Computed values

Within GAM, Cd2HgZn2S5 in R3m is found to have a theoretical band gap of 1.00 eV.
Within r2SCAN, Lu4Se5S in P-1 is found to have an energy of formation of -2.11 eV/atom.
Si7Ge5P16 in P1 was studied in PBEsol (remark: doubtful), where its mean electronic relative permittivity equals 17.56 and its long-wavelength refractive index (mean over directions) equals 4.190.
Within PET-OMat-S (machine-learned potential), Cu8Ag in I4/mmm is found to have an elastic constant C44 of 65.93 GPa, a Poisson's ratio (Hill average) of 0.358, a longitudinal speed of sound in a polycrystal of 4.548 km/s, a transverse speed of sound in a polycrystal of 2.136 km/s and an elastic Debye temperature of 308.6 K.
NbRh4Al5 in P4/mmm (in the unit cell of NbNi4Al5) was studied in r2SCAN, where its theoretical band gap equals 0.00 eV.
Within HSE03, IrRh7 in Fm-3m is found to have a theoretical band gap of 0.00 eV.
Within HSE06, BiSb7 in R3m is found to have a transverse speed of sound in a polycrystal of 1.877 km/s and an elastic Debye temperature of 195.0 K.
Within PBEsol, Lu2Ti2O7 in C2/m (uniaxially strained by -1.5% along [001]) is found to have a lowest optical phonon at the zone centre (negative if imaginary) of 100.8 cm⁻¹.
Lu6As2PSb3 in C2/m was studied in PBEsol (remark: without LO-TO splitting), where its top optical phonon equals 268 cm-1.
BaAu2ZnGa in I-4m2 was studied in HSE06, where its theoretical band gap equals 0.00 eV.
Within LDA, Na2Rh in Fm-3m (remark: doubtful; without LO-TO splitting) is found to have a top optical phonon of 180 cm-1.
BeMg3S3Se in R3m was studied in r2SCAN+D3(BJ)-ATM, where its mean electronic relative permittivity equals 4.172, its long-wavelength refractive index (mean over directions) equals 2.043 and its birefringence (extraordinary less ordinary index) equals -0.020.
Within HSE06, La3LuO6 in P3m1 is found to have a theoretical band gap of 5.35 eV.
Within PET-OMat-S (machine-learned potential), NaAsS2 in C2/c is found to have a shear modulus (Hill average) of 12.07 GPa, a Young's modulus (Hill average) of 30.56 GPa, a Poisson's ratio (Hill average) of 0.266, a longitudinal speed of sound in a polycrystal of 3.632 km/s, a transverse speed of sound in a polycrystal of 2.050 km/s and an elastic Debye temperature of 237.3 K.
Within BEEF-vdW, spinel ZnGa2O4 (uniaxially strained by +3% along [110]) is found to have an energy relative to the unstrained cell of 5.953 meV/atom and a uniaxial stress, positive in tension of 5.911 GPa.
Within MS-B86bl, Hf2S in P6_3/mmc (biaxial ε∥ = -0.75%, (0001) plane) (remark: doubtful) is found to have a density of states within about 0.2 eV of the Fermi level of 0.473 states/eV per atom.
Zn2SnSiO6 in R3 (+3.6% equibiaxial strain in (11-20), other strain components zero) was studied in HSE06, where its theoretical smallest direct gap equals 3.223 eV.
Au3VTe4 in P-43m was studied in HSE06 (remark: doubtful: two programs disagree under PBEsol), where its energy of formation equals -0.24 eV/atom.
Ag3AuTeSe in R3 was studied in HSE06, where its lattice constant a equals 7.613 Å, its lattice constant c equals 8.740 Å, its density equals 8.258 g/cm³, its mean distance to the nearest neighbour equals 2.637 Å, its shortest distance from Ag to its first shell of neighbours equals 2.754 Å and its longest distance from Ag to its first shell of neighbours equals 3.078 Å.
Within LDA, YAu2Si2 in I4/mmm (on the lattice of YCu2Si2) is found to have a density of states within about 0.2 eV of the Fermi level of 0.189 states/eV per atom.
Within SCAN+rVV10, YScP2 in R-3m is found to have a volume of 20.6 Å³/atom.
Ti2PdPtGe2 in P-4m2 was studied in rev-vdW-DF2, where its energy of mixing from TiPtGe and TiPdGe in the F-43m structure equals 1.168 meV/atom.
MgTi2Ir3 in P4/mmm was studied in BEEF-vdW, where its density of states within about 0.2 eV of the Fermi level equals 0.618 states/eV per atom.
wurtzite BeS in P6_3mc (biaxial ε∥ = -1.5%, (11-20) plane) was studied in r2SCAN, where its strain normal to the (11-20) plane equals 0.779 %.